Calculated properties

DFT-r2SCAN run on orthorhombic SrGePN₃ [#40] finished: volume = 13.8 Å^3/atom
DFT-r2SCAN run on rhombohedral Mg₃B₁₈C₂ [#166] finished: E_f = -0.05 eV atom⁻¹
r2SCAN+U run on cubic Re₂Ni₂Cu₃O₁₂ [#201] (remark: the magnetic order is undecided) finished: magnetic moment = 0.37 μ_B/atom
DFT-r2SCAN run on BaLa4Si3O13 [P63] finished: energy released on reaction with ice = 0.04 eV per molecule, first-step mass uptake from ice = 5.5 %